Calculations on Ta2CoSi2 [C2/m] with SevenNet-0 (machine-learned potential) yield a bulk modulus B of 213 GPa. With hybrid DFT (HSE06), we obtain for the (11-20) surface of ordered Cd0.25Zn0.75Te [R3m] (10.9 Å film) a computed Eg (direct) of 2.387 eV. With HSE06+D3(BJ), we obtain for a Cl_{Se} center (site 7 of 7) in Zr4HfSe7Te3 [P3m1] (1 in 21) an electronic DOS in a window of about ±0.4 eV centered on the Fermi energy of 0.213 states/eV per atom. Calculations on Al7P3As4 [Cm] with mBJ yield a computed largest energy gap near the Fermi level of 2.157 eV and a computed energy gap between occupied and unoccupied states of 2.157 eV.